Simulation summary

Calculations on Ni₂LaB₂C in I4/mmm (r2SCAN lattice parameters and atomic positions) with r2SCAN+SOC yield a mean Fermi velocity vF of 5.24 ×10⁵ m/s.
With DFT-HSE06, we obtain for O adsorbed on free-standing monolayer 1T-HfS₂ (remark: the same atoms are lower as another defect; one charge is never the lowest in HSE06 (negative U); such values missed their lab check) a (2+/+) double donor level above the valence band of 0.27 eV, a (2+/+) double donor level below the conduction band of 1.91 eV, an ε(+2/+1) vs. vacuum of -6.79 eV, a (+/0) donor level above the valence band of 0.03 eV, a donor ionization energy (+/0) of 2.15 eV and an ε(+1/0) vs. vacuum of -7.03 eV.
With r2SCAN+rVV10, we obtain for a C atom (in C4H10AlO; bonded to 3 H and C; one of 2 alike) of the adsorbed product of the step O-H* + AlMe2(OiPr) → O-AlMe(OiPr)* + CH4 on α-cristobalite SiO₂(101) surface with 4.9 single silanol groups per nm² (0.61 nm⁻² coverage) (remark: the product may have lower forms) a length of the C–H bond of 1.09 angstrom, a bond length d(C-C) of 1.52 angstrom and a z coordinate relative to the highest non-hydrogen atom of the slab without adsorbate of 1.4 angstrom.
With DFT-r2SCAN, we obtain for an ordered substitutional alloy with S occupying 1/8 of the P sites in InP in F4̄3m (neutral In₈P₇S supercell, space group F4̄3m, (111)[112̄] shear, all other stress components relaxed) a true shear stress at a shear strain of 1.4% of 0.27 GPa, a true shear stress at a shear strain of 3.5% of 0.64 GPa, a true shear stress at a shear strain of 7% of 1.13 GPa, a true shear stress at a shear strain of 10.5% of 1.51 GPa, a true shear stress at a shear strain of 14% of 1.79 GPa and a true shear stress at a shear strain of 17.5% of 2.02 GPa.
Calculations on a Cl atom (bonded to Mo) of intact adsorbed MoOCl4 on pristine iridium (111) substrate (0.98 nm⁻² coverage) with r2SCAN on r2SCAN+rVV10 geometries (remark: partly dissociated, with a bond stretched by over 18%; at best metastable, as a reacted form is lower; a charge-transfer final state, so the main line may lie higher) yield a final-state Bader charge of Cl, including the core-hole charge of 0.04 e and an adsorbate Bader electron gain in the core-hole state (overstates charge transfer) of 0.87.
With DFT-HSE06, we obtain for a Si dangling bond (backed by three Si, a centre of the Pb family) near the interface of Si₄O₅N₂/Si(001) interface (distance from interface 1 into the Si: 0.9 Å) (remark: one site in one model; this method failed its lab check) a Hubbard U of the defect level, U_eff, with q = 0 as the middle charge state of 1.23 eV.
Calculations on gaseous CoI3 with ωB97M(2)//PBE0-D3(BJ) (remark: a ground state's spin is unsure; the program warned about an electronic state) yield an energy of the quintet relative to the triplet of -41.1 kJ/mol.
Calculations on Clᵢ in AlHf in Cmcm with RPBE + defect scattering theory (remark: not checked against measurements) yield an orientationally averaged specific residual resistivity (dilute limit) of 28.8 μΩ cm per at.%.
With rev-vdW-DF2, we obtain for c-C(CH₂CH₃)(SiI)CHCHCHCH on NiSi(111) with mixed Ni/Si termination a length of the Si–I bond in the adsorbed state of 2.50 angstrom.
With HISS, we obtain for H interstitial near the amorphous Al₂O₃/amorphous In₃GaZn₂O₈ interface (d = 2.8 Å from interface 1 into a-In₃GaZn₂O₈, bonding: 1 O (q = +1), 1 In + 1 Zn (q = -1), EF = VBM of a-In₃GaZn₂O₈, reference: molecular H₂) (remark: one site in one model; its depth differs with its charge; not checked against measurements) a formation energy (q = +1) of -3.18 eV.
Calculations on the gas-phase reaction B(OH)2 → B(OH) + OH with PBE0-D3(BJ) (remark: not checked against measurements) yield a bond dissociation enthalpy, ΔH_298 of 430.1 kJ mol⁻¹ and a ΔS of reaction at T = 298 K and p = 1 bar of 149 J/(mol K).
With DFT-r2SCAN, we obtain for Mg-doped tetragonal (P42/nmc) Hf₀.₅Zr₀.₅O₂ with Mg on 9.38% of cation sites and compensating vacancies on 4.69% of O sites (zero pressure, one Zr₁₅Hf₁₄Mg₃O₆₁ SQS) (remark: the same calculation in r2SCAN+rVV10 missed its lab check) a relative energy with respect to the ferroelectric Pca2_1 phase of -11.2 meV per formula unit.
Calculations on one Cr adatom on freestanding monolayer h-BN with a ring vacancy of six atoms (in its adsorbed configuration) with r2SCAN+rVV10 yield a net atomic charge of Cr from Bader analysis of 1.00 e, a m_Hirshfeld(Cr) of 4.51 Bohr magnetons, a total magnetic moment of 4 Bohr magnetons and a r_min(Cr–N) of 1.97 angstrom.
With HSE06 on r2SCAN+rVV10 geometries, we obtain for polar orthorhombic Hf₀.₅Zr₀.₅O₂ with both Ge substitution (6.25% of cation sites) and uncompensated O-site vacancies (3.12% of O sites) (no applied stress, one quasirandom Hf₁₅Zr₁₅Ge₂O₆₂ supercell, single-domain homogeneous reversal, Pbcm-mediated, O crossing from one side of the cation planes to the other) a theoretical energy gap (at the transition state) of 3.73 eV.
Calculations on an H atom (of a hydroxyl; nearest O at 0.974 and 2.04 Å; its O has Ga at 1.89 Å (which has 4 O), Ga at 1.95 Å (5 O)) at interstitial H (charge -1; as a hydroxyl; nearest metals Ga at 2.5 Å, Ga at 2.5 Å, Ga at 2.6 Å, Ga at 2.7 Å and Ga at 2.7 Å) in am-Ga₂O₃ with HSE06 on r2SCAN geometries (remark: such values missed their lab check, which had only other elements; a learned potential made the glass; metals trap two of the electrons, and in HSE06 such forms are almost never as stable as charge +1; includes a lasting rearrangement of the glass) yield a nuclear quadrupole coupling constant C_Q of ²H of 0.267 MHz and a η (EFG) of 0.10.
With HSE06 on r2SCAN geometries, we obtain for an O atom (bonded to 2 In and 1 Ga; to 1 In, 1 Ga and 1 Zn without the defect; 2.78 Å from the defect) at interstitial H (charge +1; as a hydroxyl; nearest metals Ga at 2.5 Å, Ga at 2.5 Å, In at 2.6 Å, Ga at 2.9 Å and Ga at 3.3 Å) in amorphous mixed oxide of indium, gallium and zinc in the atomic proportions 1:2:1 (remark: such values missed their lab check; a learned potential made the glass) a nuclear quadrupole coupling constant C_Q of ¹⁷O of 5.83 MHz.
With r2SCAN+SOC + Boltzmann transport with a constant mean free path, we obtain for thiospinel Ir₂CuS₄ in Fd3̄m (r2SCAN lattice parameters and atomic positions) (remark: not checked against measurements) a Δρ⊥/ρ0 (orbital, averaged over three axes, Bλ = 100 T·nm) of 0.87 %, a Δρ⊥/ρ0 (orbital, averaged over three axes, Bλ = 1000 T·nm) of 38 %, an orbital Δρ/ρ (B ∥ I, three-axis average, Bℓ = 100 T nm) of 0.33 % and an orbital Δρ/ρ (B ∥ I, three-axis average, Bℓ = 1000 T nm) of 14 %.
Calculations on Y-doped wurtzite Al₀.₆₇Sc₀.₃₃N with Y on 16.7% of cation sites (0 GPa, Al₂₄Sc₁₆Y₈N₄₈ quasirandom supercell, single configuration, one polar domain) with DFT (LDA) (remark: the same calculation in r2SCAN+rVV10 missed its lab check) yield a 33 component of the piezoelectric strain tensor d of 63.7 pm/V, a 31 component of the piezoelectric strain tensor d of -22.9 pm/V, a 15 component of the piezoelectric strain tensor d of -2.4 pm/V and a d33,f of a substrate-clamped film along the c axis of 22.32 pm/V.
Calculations on CH₃CHC_ads → CH₂CHC_ads + H_ads on silicon-terminated Mo₃Si(110) with optB88-vdW//rev-vdW-DF2 (remark: not checked against measurements) yield a ΔE_rxn (species adsorbed separately) of 0.38 eV.
With DFT-HSE06, we obtain for a vacancy of Si next to interstitial O in diamond cubic Si in Fd-3m (charge +1, spin 1/2, about C2v symmetry, nucleus: O with 2 Si at 1.71 Å, part of the defect, 3.23 Å from the atom with the most spin) an oxygen-17 hyperfine interaction tensor eigenvalue closest to zero of -70.3 MHz, an oxygen-17 hyperfine interaction tensor eigenvalue with the middle absolute value of -72.0 MHz, a largest-magnitude principal value of the ¹⁷O hyperfine tensor of -76.5 MHz and a core-polarisation term of the isotropic ¹⁷O HFCC of 0.50 MHz.
Calculations on the reaction O-H* + Sn(NMe2)4 → O-Sn(NMe2)3* + HNMe2 (first ligand exchange) on hydroxylated rutile SnO₂(110) with 4.7 terminal and 4.7 bridging OH groups per nm² (surface supercell of 1.29 nm²) with HSE06-D3(BJ)//r2SCAN+rVV10 (remark: r2SCAN+rVV10 missed its lab check on barriers; a barrierless path may exist; other bonds change too; sensitive to the slab's thickness) yield a reverse barrier height with respect to the products in their adsorbed state of 0.83 eV and an energetic span δE, max(Ej − Ei) with state j after state i, desorption included of 0.72 eV.
With optB88-vdW//rev-vdW-DF2, we obtain for the reaction Mo(Cp)* + O* → Mo* + cyclo[CH(O)CHCHCHCH]* on Mo(111) (remark: this method puts whole depositions too far uphill) a ΔE_rxn (species adsorbed separately) of 1.92 eV.
With DFT-r2SCAN, we obtain for interstitial molecular O₂ in amorphous indium gallium oxide (In:Ga = 2:1) (adjacent to a void, where the 0 charge state is a spin-triplet O₂ molecule with one O coordinated to In at 2.46 Å and the other to no cation) (remark: a learned potential made the glass; not checked against measurements, and a related check on crystals missed; one site in one model) a (0/2-) transition level below the conduction band of 0.84 eV, a (0/-) acceptor level below the conduction band of 1.10 eV and a (-/2-) double acceptor level below the conduction band of 0.58 eV.
With r2SCAN ΔSCF, we obtain for an In atom (with a share of the trapped electrons; neighbours O at 2.08, 2.14 and 2.23 Å; nearest metal In at 2.83 Å; 1.76 Å from the defect) at an O vacancy (charge 0; the missing O was bonded to 3 In; nearest metals In at 1.8 Å, In at 1.9 Å, In at 2.7 Å, Zn at 3.0 Å and Zn at 3.3 Å) in a-InZnO (In:Zn = 1:1) (remark: not checked against measurements; a learned potential made the glass) an In 3d XPS binding energy shift vs. the mean over In atoms in the defect-free film of 0.07 eV.